With transition-state theory on ωB97M(2)//PBE0-D3(BJ), we obtain for the gas-phase reaction TeBr2 + NH3 → TeBr(NH2) + HBr (remark: not checked against measurements; the barrier from the reactants' complex may be much higher) a lg(k′/s⁻¹) at 200 °C and 100 Pa coreactant partial pressure, pseudo-first-order of -10.1, a lg(k′/s⁻¹) at 300 °C and 100 Pa coreactant partial pressure, pseudo-first-order of -7.9 and a lg(k′/s⁻¹) at 400 °C and 100 Pa coreactant partial pressure, pseudo-first-order of -6.3. Calculations on the gas-phase reaction SeBr2 + NH3 → SeBr(NH2) + HBr with transition-state theory on r2SCAN-D4//PBE0-D3(BJ) (remark: not checked against measurements; the saddle lies below the separated products; the barrier from the reactants' complex may be much higher) yield a lg(k′/s⁻¹) at 200 °C and 100 Pa coreactant partial pressure, pseudo-first-order of 0.3, a lg(k′/s⁻¹) at 300 °C and 100 Pa coreactant partial pressure, pseudo-first-order of 0.6 and a lg(k′/s⁻¹) at 400 °C and 100 Pa coreactant partial pressure, pseudo-first-order of 0.9. Calculations on the gas-phase reaction AlBr3 + HF → AlFBr2 + HBr with transition-state theory on PBE0-D3(BJ) (remark: not checked against measurements; the saddle lies below the separated products; the reactants first form a complex; the barrier from the reactants' complex may be much higher; at the collision or kT/h limit) yield a lg(k′/s⁻¹) at 200 °C and 100 Pa coreactant partial pressure, pseudo-first-order of 6.9. With transition-state theory on ωB97M(2)//PBE0-D3(BJ), we obtain for the gas-phase reaction TiCp(NMe2)3 + SiH4 → TiCpH(NMe2)2 + SiH3(NMe2) (remark: not checked against measurements; a lower saddle may have been missed) a lg(k′/s⁻¹) at 200 °C and 100 Pa coreactant partial pressure, pseudo-first-order of -8.4, a lg(k′/s⁻¹) at 300 °C and 100 Pa coreactant partial pressure, pseudo-first-order of -6.8 and a lg(k′/s⁻¹) at 400 °C and 100 Pa coreactant partial pressure, pseudo-first-order of -5.6. Calculations on the gas-phase reaction SiH2Cl2 + HF → SiH2FCl + HCl with transition-state theory on r2SCAN-D4//PBE0-D3(BJ) (remark: not checked against measurements; the barrier from the reactants' complex may be much higher) yield a lg(k′/s⁻¹) at 200 °C and 100 Pa coreactant partial pressure, pseudo-first-order of -6.8, a lg(k′/s⁻¹) at 300 °C and 100 Pa coreactant partial pressure, pseudo-first-order of -5.1 and a lg(k′/s⁻¹) at 400 °C and 100 Pa coreactant partial pressure, pseudo-first-order of -3.9. Calculations on the gas-phase reaction Ta(NEt2)5 + NH3 → Ta(NH2)(NEt2)4 + HNEt2 with transition-state theory on ωB97M-V//PBE0-D3(BJ) (remark: not checked against measurements; the barrier from the reactants' complex may be much higher) yield a lg(k′/s⁻¹) at 200 °C and 100 Pa coreactant partial pressure, pseudo-first-order of -2.6, a lg(k′/s⁻¹) at 300 °C and 100 Pa coreactant partial pressure, pseudo-first-order of -1.8 and a lg(k′/s⁻¹) at 400 °C and 100 Pa coreactant partial pressure, pseudo-first-order of -1.3. Calculations on the gas-phase reaction TaF5 + NH3 → TaF4(NH2) + HF with transition-state theory on r2SCAN-D4//PBE0-D3(BJ) (remark: not checked against measurements; the saddle lies below the separated products; the barrier from the reactants' complex may be much higher) yield a lg(k′/s⁻¹) at 200 °C and 100 Pa coreactant partial pressure, pseudo-first-order of -2.4, a lg(k′/s⁻¹) at 300 °C and 100 Pa coreactant partial pressure, pseudo-first-order of -1.4 and a lg(k′/s⁻¹) at 400 °C and 100 Pa coreactant partial pressure, pseudo-first-order of -0.7. With transition-state theory on PBE0-D3(BJ), we obtain for the gas-phase reaction Zr(OiPr)4 + H2O → Zr(OH)(OiPr)3 + iPrOH (remark: not checked against measurements; the saddle lies below the separated products; a structure keeps a stray imaginary mode; the reactants first form a complex; the barrier from the reactants' complex may be much higher) a lg(k′/s⁻¹) at 200 °C and 100 Pa coreactant partial pressure, pseudo-first-order of 1.5, a lg(k′/s⁻¹) at 300 °C and 100 Pa coreactant partial pressure, pseudo-first-order of 1.3 and a lg(k′/s⁻¹) at 400 °C and 100 Pa coreactant partial pressure, pseudo-first-order of 1.2. With transition-state theory on r2SCAN-D4//PBE0-D3(BJ), we obtain for the gas-phase reaction Ga(OEt)3 + H2S → Ga(OEt)2(SH) + EtOH (remark: not checked against measurements; the saddle lies below the separated products; the reactants first form a complex; the barrier from the reactants' complex may be much higher) a lg(k′/s⁻¹) at 200 °C and 100 Pa coreactant partial pressure, pseudo-first-order of 5.8, a lg(k′/s⁻¹) at 300 °C and 100 Pa coreactant partial pressure, pseudo-first-order of 5.2 and a lg(k′/s⁻¹) at 400 °C and 100 Pa coreactant partial pressure, pseudo-first-order of 4.8. Calculations on the gas-phase reaction Zn(NEt2)2 + H2S → Zn(NEt2)(SH) + HNEt2 with transition-state theory on r2SCAN-D4//PBE0-D3(BJ) (remark: not checked against measurements; the reactants first form a complex; the barrier from the reactants' complex may be much higher) yield a lg(k′/s⁻¹) at 200 °C and 100 Pa coreactant partial pressure, pseudo-first-order of 3.7, a lg(k′/s⁻¹) at 300 °C and 100 Pa coreactant partial pressure, pseudo-first-order of 3.5 and a lg(k′/s⁻¹) at 400 °C and 100 Pa coreactant partial pressure, pseudo-first-order of 3.3. With transition-state theory on PBE0-D3(BJ), we obtain for the gas-phase reaction GaMe2Cl + NH3 → GaMeCl(NH2) + CH4 (remark: not checked against measurements; the barrier from the reactants' complex may be much higher) a lg(k′/s⁻¹) at 200 °C and 100 Pa coreactant partial pressure, pseudo-first-order of -5.5, a lg(k′/s⁻¹) at 300 °C and 100 Pa coreactant partial pressure, pseudo-first-order of -4.1 and a lg(k′/s⁻¹) at 400 °C and 100 Pa coreactant partial pressure, pseudo-first-order of -3.0. Calculations on the gas-phase reaction P(OtBu)3 + NH3 → P(NH2)(OtBu)2 + tBuOH with transition-state theory on ωB97M(2)//PBE0-D3(BJ) (remark: not checked against measurements; the barrier from the reactants' complex may be much higher) yield a lg(k′/s⁻¹) at 200 °C and 100 Pa coreactant partial pressure, pseudo-first-order of -15.5, a lg(k′/s⁻¹) at 300 °C and 100 Pa coreactant partial pressure, pseudo-first-order of -12.5 and a lg(k′/s⁻¹) at 400 °C and 100 Pa coreactant partial pressure, pseudo-first-order of -10.3. With transition-state theory on r2SCAN-D4//PBE0-D3(BJ), we obtain for the gas-phase reaction In(NEtMe)3 + H2O → In(NEtMe)2(OH) + HNEtMe (remark: not checked against measurements; the saddle lies below the separated products; the reactants first form a complex; the barrier from the reactants' complex may be much higher) a lg(k′/s⁻¹) at 400 °C and 100 Pa coreactant partial pressure, pseudo-first-order of 6.4. Calculations on the gas-phase reaction Sc(OEt)3 + NH3 → Sc(NH2)(OEt)2 + EtOH with transition-state theory on ωB97M(2)//PBE0-D3(BJ) (remark: not checked against measurements; the saddle lies below the separated products; the reactants first form a complex; the barrier from the reactants' complex may be much higher) yield a lg(k′/s⁻¹) at 200 °C and 100 Pa coreactant partial pressure, pseudo-first-order of -1.6, a lg(k′/s⁻¹) at 300 °C and 100 Pa coreactant partial pressure, pseudo-first-order of 0.0 and a lg(k′/s⁻¹) at 400 °C and 100 Pa coreactant partial pressure, pseudo-first-order of 1.0. With transition-state theory on PBE0-D3(BJ), we obtain for the gas-phase reaction Si(NEt2)4 + HF → SiF(NEt2)3 + HNEt2 (remark: not checked against measurements; the barrier from the reactants' complex may be much higher) a lg(k′/s⁻¹) at 200 °C and 100 Pa coreactant partial pressure, pseudo-first-order of -2.7, a lg(k′/s⁻¹) at 300 °C and 100 Pa coreactant partial pressure, pseudo-first-order of -1.8 and a lg(k′/s⁻¹) at 400 °C and 100 Pa coreactant partial pressure, pseudo-first-order of -1.2. With transition-state theory on CCSD(T)//PBE0-D3(BJ), we obtain for the gas-phase reaction Sb(SiMe3)3 + H2O → Sb(SiMe3)2(OH) + SiHMe3 (remark: not checked against measurements; the barrier from the reactants' complex may be much higher) a lg(k′/s⁻¹) at 200 °C and 100 Pa coreactant partial pressure, pseudo-first-order of -23.1, a lg(k′/s⁻¹) at 300 °C and 100 Pa coreactant partial pressure, pseudo-first-order of -18.5 and a lg(k′/s⁻¹) at 400 °C and 100 Pa coreactant partial pressure, pseudo-first-order of -15.3. Calculations on the gas-phase reaction Sb(NMe2)3 + HF → SbF(NMe2)2 + HNMe2 with transition-state theory on PBE0-D3(BJ) (remark: not checked against measurements; the reactants first form a complex; the barrier from the reactants' complex may be much higher) yield a lg(k′/s⁻¹) at 300 °C and 100 Pa coreactant partial pressure, pseudo-first-order of 6.6 and a lg(k′/s⁻¹) at 400 °C and 100 Pa coreactant partial pressure, pseudo-first-order of 6.0. With transition-state theory on PBE0-D3(BJ), we obtain for the gas-phase reaction Si3H8 + H2O → SiH2(SiH3)(OH) + SiH4 (remark: not checked against measurements; the barrier from the reactants' complex may be much higher) a lg(k′/s⁻¹) at 200 °C and 100 Pa coreactant partial pressure, pseudo-first-order of -14.2, a lg(k′/s⁻¹) at 300 °C and 100 Pa coreactant partial pressure, pseudo-first-order of -11.2 and a lg(k′/s⁻¹) at 400 °C and 100 Pa coreactant partial pressure, pseudo-first-order of -9.1. With transition-state theory on CCSD(T)//PBE0-D3(BJ), we obtain for the gas-phase reaction Ir(acac)(CO)2 + H2 → IrH(CO)2 + Hacac (acac: acetylacetonato) (remark: not checked against measurements; the saddle lies below the separated products; oxidative addition wasn't searched) a lg(k′/s⁻¹) at 200 °C and 100 Pa coreactant partial pressure, pseudo-first-order of -10.3, a lg(k′/s⁻¹) at 300 °C and 100 Pa coreactant partial pressure, pseudo-first-order of -7.7 and a lg(k′/s⁻¹) at 400 °C and 100 Pa coreactant partial pressure, pseudo-first-order of -5.9. With transition-state theory on r2SCAN-D4//PBE0-D3(BJ), we obtain for the gas-phase reaction Si(OH)(OtBu)3 + HF → SiF(OH)(OtBu)2 + tBuOH (remark: not checked against measurements; the barrier from the reactants' complex may be much higher) a lg(k′/s⁻¹) at 200 °C and 100 Pa coreactant partial pressure, pseudo-first-order of -3.3, a lg(k′/s⁻¹) at 300 °C and 100 Pa coreactant partial pressure, pseudo-first-order of -2.5 and a lg(k′/s⁻¹) at 400 °C and 100 Pa coreactant partial pressure, pseudo-first-order of -1.8. Calculations on the gas-phase reaction Ir(EtCp)(cod) + HF → IrF(cod) + EtCpH (cod: 1,5-cyclooctadiene) with transition-state theory on r2SCAN-D4//PBE0-D3(BJ) (remark: not checked against measurements; the saddle lies below the separated products; the barrier from the reactants' complex may be much higher) yield a lg(k′/s⁻¹) at 200 °C and 100 Pa coreactant partial pressure, pseudo-first-order of -7.8, a lg(k′/s⁻¹) at 300 °C and 100 Pa coreactant partial pressure, pseudo-first-order of -4.7 and a lg(k′/s⁻¹) at 400 °C and 100 Pa coreactant partial pressure, pseudo-first-order of -2.5. With transition-state theory on r2SCAN-D4//PBE0-D3(BJ), we obtain for the gas-phase reaction Zn(OMe)2 + NH3 → Zn(NH2)(OMe) + MeOH (remark: not checked against measurements; the saddle lies below the separated products; the reactants first form a complex; the barrier from the reactants' complex may be much higher) a lg(k′/s⁻¹) at 200 °C and 100 Pa coreactant partial pressure, pseudo-first-order of 4.3, a lg(k′/s⁻¹) at 300 °C and 100 Pa coreactant partial pressure, pseudo-first-order of 4.0 and a lg(k′/s⁻¹) at 400 °C and 100 Pa coreactant partial pressure, pseudo-first-order of 3.8. With transition-state theory on PBE0-D3(BJ), we obtain for the gas-phase reaction Ru(hfac)3 + H2O → Ru(OH)(hfac)2 + Hhfac (hfac: hexafluoroacetylacetonato) (remark: not checked against measurements; the saddle lies below the separated products; a lower saddle may have been missed; the barrier from the reactants' complex may be much higher) a lg(k′/s⁻¹) at 200 °C and 100 Pa coreactant partial pressure, pseudo-first-order of -9.4, a lg(k′/s⁻¹) at 300 °C and 100 Pa coreactant partial pressure, pseudo-first-order of -7.3 and a lg(k′/s⁻¹) at 400 °C and 100 Pa coreactant partial pressure, pseudo-first-order of -5.8. Calculations on the gas-phase reaction SiH2(NMe2)2 + HF → SiH2F(NMe2) + HNMe2 with transition-state theory on ωB97M-V//PBE0-D3(BJ) (remark: not checked against measurements; the barrier from the reactants' complex may be much higher) yield a lg(k′/s⁻¹) at 200 °C and 100 Pa coreactant partial pressure, pseudo-first-order of 1.8, a lg(k′/s⁻¹) at 300 °C and 100 Pa coreactant partial pressure, pseudo-first-order of 1.8 and a lg(k′/s⁻¹) at 400 °C and 100 Pa coreactant partial pressure, pseudo-first-order of 1.9. Calculations on the gas-phase reaction Te(NMe2)2 + H2O → Te(NMe2)(OH) + HNMe2 with transition-state theory on ωB97M(2)//PBE0-D3(BJ) (remark: not checked against measurements; the barrier from the reactants' complex may be much higher) yield a lg(k′/s⁻¹) at 200 °C and 100 Pa coreactant partial pressure, pseudo-first-order of -1.9, a lg(k′/s⁻¹) at 300 °C and 100 Pa coreactant partial pressure, pseudo-first-order of -1.1 and a lg(k′/s⁻¹) at 400 °C and 100 Pa coreactant partial pressure, pseudo-first-order of -0.5. Calculations on the gas-phase reaction Hf(OtBu)4 + H2S → Hf(OtBu)3(SH) + tBuOH with transition-state theory on r2SCAN-D4//PBE0-D3(BJ) (remark: not checked against measurements; the saddle lies below the separated products; the barrier from the reactants' complex may be much higher) yield a lg(k′/s⁻¹) at 200 °C and 100 Pa coreactant partial pressure, pseudo-first-order of 0.1, a lg(k′/s⁻¹) at 300 °C and 100 Pa coreactant partial pressure, pseudo-first-order of 0.1 and a lg(k′/s⁻¹) at 400 °C and 100 Pa coreactant partial pressure, pseudo-first-order of 0.1. With transition-state theory on ωB97M-V, we obtain for the gas-phase reaction Se(NMe2)2 + NH3 → Se(NH2)(NMe2) + HNMe2 (remark: not checked against measurements; the barrier from the reactants' complex may be much higher) a lg(k′/s⁻¹) at 200 °C and 100 Pa coreactant partial pressure, pseudo-first-order of -13.9, a lg(k′/s⁻¹) at 300 °C and 100 Pa coreactant partial pressure, pseudo-first-order of -11.1 and a lg(k′/s⁻¹) at 400 °C and 100 Pa coreactant partial pressure, pseudo-first-order of -9.1. With transition-state theory on r2SCAN-D4//PBE0-D3(BJ), we obtain for the gas-phase reaction Pd(acac)2 + HF → PdF(acac) + Hacac (acac: acetylacetonato) (remark: not checked against measurements; the saddle lies below the separated products; the barrier from the reactants' complex may be much higher) a lg(k′/s⁻¹) at 200 °C and 100 Pa coreactant partial pressure, pseudo-first-order of -6.6, a lg(k′/s⁻¹) at 300 °C and 100 Pa coreactant partial pressure, pseudo-first-order of -3.5 and a lg(k′/s⁻¹) at 400 °C and 100 Pa coreactant partial pressure, pseudo-first-order of -1.4. With transition-state theory on ωB97M-V//PBE0-D3(BJ), we obtain for the gas-phase reaction AlMeCl2 + NH3 → AlCl2(NH2) + CH4 (remark: not checked against measurements; the barrier from the reactants' complex may be much higher) a lg(k′/s⁻¹) at 200 °C and 100 Pa coreactant partial pressure, pseudo-first-order of 0.2, a lg(k′/s⁻¹) at 300 °C and 100 Pa coreactant partial pressure, pseudo-first-order of 0.6 and a lg(k′/s⁻¹) at 400 °C and 100 Pa coreactant partial pressure, pseudo-first-order of 0.9. Calculations on the gas-phase reaction SiH2Cl2 + H2O → SiHCl2(OH) + H2 with transition-state theory on PBE0-D3(BJ) (remark: not checked against measurements; the barrier from the reactants' complex may be much higher) yield a lg(k′/s⁻¹) at 200 °C and 100 Pa coreactant partial pressure, pseudo-first-order of -11.2, a lg(k′/s⁻¹) at 300 °C and 100 Pa coreactant partial pressure, pseudo-first-order of -8.7 and a lg(k′/s⁻¹) at 400 °C and 100 Pa coreactant partial pressure, pseudo-first-order of -7.0. With transition-state theory on PBE0-D3(BJ), we obtain for the gas-phase reaction SnMe(NMe2)3 + H2O → SnMe(NMe2)2(OH) + HNMe2 (remark: not checked against measurements; the barrier from the reactants' complex may be much higher) a lg(k′/s⁻¹) at 200 °C and 100 Pa coreactant partial pressure, pseudo-first-order of 2.3, a lg(k′/s⁻¹) at 300 °C and 100 Pa coreactant partial pressure, pseudo-first-order of 2.3 and a lg(k′/s⁻¹) at 400 °C and 100 Pa coreactant partial pressure, pseudo-first-order of 2.3. Calculations on the gas-phase reaction VOCl3 + HF → VOFCl2 + HCl with transition-state theory on r2SCAN-D4//PBE0-D3(BJ) (remark: not checked against measurements; the barrier from the reactants' complex may be much higher) yield a lg(k′/s⁻¹) at 200 °C and 100 Pa coreactant partial pressure, pseudo-first-order of -0.4, a lg(k′/s⁻¹) at 300 °C and 100 Pa coreactant partial pressure, pseudo-first-order of 0.2 and a lg(k′/s⁻¹) at 400 °C and 100 Pa coreactant partial pressure, pseudo-first-order of 0.6.